First-principles data

We ran vdW-DF-C09 on SnGe₂SiO₈ [#2] (-1% (001) biaxial strain) and found that its computed minimum direct energy gap is 1.726 eV.
We ran HSE06@PBE on Rb2Se3 [Cmc21] and found that its computed band-gap energy is 1.36 eV.
When Sn3Si5 [C2/c] (on the lattice of Ge3Si5) is calculated with PW91 (remark: doubtful: the gap is so narrow that the bands may be inverted), the m_h* (harmonic average over directions) is 0.186 m0.
When Ga₂AlBi₃ [#186] is calculated with r2SCAN (remark: doubtful: it includes the strain energy of another functional's geometry), the heat of formation is 0.03 eV/atom.